Simulation summary

## Sn substituted on the Al site at the (211) twin boundary in CuAl2 (θ phase), solute coverage of 1.36 nm⁻²
r²SCAN + Landauer transport results
remark: this method missed its lab check on pure metals' clean boundaries; may include another fault beside the boundary; may not be converged
specific resistance added to the clean boundary's: 0.004 fΩ m²
specific resistance: 0.918 fΩ m²
mean electron reflection probability: 46.6 %
Landauer conductance per area: 0.5077 ×10¹⁵ S/m²

## Ca-doped antipolar orthorhombic Pbca HfO2 with 6.25% Ca on the cation sites and 3.12% charge-compensating O vacancies on the O sites, epitaxially strained to the (001) plane of the polar phase at 0% biaxial strain, in its own lowest-energy orientation, single Hf30Ca2O62 SQS
DFT-r2SCAN results
remark: not checked against measurements
energy relative to the polar Pca21 film: -15.8 meV per formula unit

## bare TiO2-terminated tetragonal SrTiO3(001) after adsorption of 14.9 HCl per nm², 1.21 nm² slab cell
rev-vdW-DF2//r²SCAN+rVV10 results
remark: a rebuilt layer, which a real surface needn't reach
shift of the vacuum level from the unmodified surface (against the potential deep in the slab): 2.26 eV

## wet-chemical Ge-Si bond oxidation in SiGe (GeH(SiH3)2-SiH3 cluster) by aqueous H2O2 containing HF, stepwise oxidation mechanism, with 3 additional explicit waters, etchant as a preformed complex at 1 M
ωB97M-V/C-PCM//B3LYP-D4 results
remark: this method missed its lab check
Gibbs energy of the reactant complex relative to the separated reactants (25 °C): 35.0 kJ/mol
Gibbs energy of the intermediate relative to the separated reactants (with the bond whole, 25 °C): 120.3 kJ/mol
Gibbs energy of the second transition state relative to the separated reactants (Ge-O forms, Ge-Si breaks, O-O breaks and 2 H transfers, 25 °C): 135.8 kJ/mol
Gibbs energy of the product complex relative to the separated reactants (25 °C): -390.6 kJ/mol

## Al0.67Sc0.33N:Si,C (rock salt, Si cation fraction 8.33%, C anion fraction 8.33%), stress-free, Al28Sc16Si4C4N44 SQS supercell, one configuration
DFT-r2SCAN results
remark: not checked against measurements
lattice constant a: 4.240 Å

## α-SiO2 (cristobalite) (101) functionalized with 4.9 NH2 groups per nm², etch step (*O)3SiF + HF(g) + HF(g) → (*O)2SiF2 + *OH + HF(g) (HF breaking the Si-O back bond, with a second HF as the proton's relay), A_cell = 1.63 nm²
HSE06-D3(BJ)//r²SCAN+rVV10 with a CCSD(T) cluster correction results
remark: not checked against measurements; the surface is metastable, as it has a lower form
co-adsorption energy of both molecules before reaction (negative if bound): -1.05 eV
reaction energy (from the separated reactants to the separated products): 0.33 eV
reaction energy (from the separated reactants to the adsorbed products, before desorption): -0.20 eV

## ScF3(100) at its sixfold site, reaction ScI3* → Sc vacancy + ScI3(g) at a top Sc atom (originally bonded to 6 F), 1.62 nm² cell
ωB97M-V//r²SCAN+rVV10 results
remark: not checked against measurements; a state may be metastable; includes a rearrangement of the surface; the vacancy's form may be peculiar to r2SCAN+rVV10
desorption energy of the etch product: 4.37 eV

## zinc-blende GaAs in F-43m, Pt on Ga's site, charge 0, spin 3/2, about Td symmetry, nucleus: Pt with 4 As at 2.44 Å, part of the defect and with the most spin
DD-PBE0 on HSE06 geometries results
remark: transition-metal guests' couplings missed their lab check; the ground state is unsure; much of the isotropic part may be the PAW potential's error; the orbital term is left out, and may be large
isotropic ¹⁹⁵Pt hyperfine coupling a: -333 MHz

## C in Fd-3m, Mg on C's site next to O on C's site, in its lowest form at each charge
DFT-r2SCAN results
transition level above valence band (-1/-2): 3.45 eV
pressure coefficient of the transition level's height above the valence band (-1/-2): 1 meV/GPa
pressure coefficient of the transition level's depth below the conduction band (-1/-2): 4 meV/GPa

## Ru(CO)5* → Ru(CO)4* + CO* on Ru(0001)
rev-vdW-DF2 results
remark: it probably has a faster way to split
zero-point correction to the forward barrier: -0.01 eV

## 4H-SiC:Se (P63mc, [Se] = 1.3×10²¹ cm⁻³, 2.78% of Si sites), periodically repeated neutral dopants, k site coordinated by 4 C, r2SCAN lattice constants of the pristine host, site symmetry 3m, no SOC
TASK on r²SCAN geometries results
remark: not checked against measurements; another form is close in energy, and other methods may prefer it
shift on doping of the lowest level into which the conduction band edge splits: -0.234 eV
spectral weight of the lowest level into which the conduction band edge splits: 70 %
shift on doping of the second-lowest level into which the conduction band edge splits: 0.378 eV
spectral weight of the second-lowest level into which the conduction band edge splits: 16 %

## otherwise bare Si(001)-(2×1), reaction SnH3* → SnH2* + H* (decomposition of an adsorbed fragment; the group's H moves to a surface Si atom that is three or more bonds from its site, and its Sn atom bonds to a surface Si atom that is two bonds from its site) at the two atoms of one dimer (Si-SnH3 and Si-H), in-plane supercell area 2.36 nm²
HSE06-D3(BJ)//r²SCAN+rVV10 results
remark: r2SCAN+rVV10 missed its lab check on barriers; a state with two lone dangling bonds may have a lower, spin-polarized form
activation barrier: 0.18 eV
reverse barrier: 1.26 eV